First-principles data

orthorhombic ordered Ta0.25Nb0.75Pd2 (space group Immm, orthorhombic)
functional: r2SCAN+SOC
remark: doubtful: it includes the strain energy of another functional's geometry
alloy formation enthalpy from the I4/mmm parent compounds TaPd2 and NbPd2: 0.182 meV/atom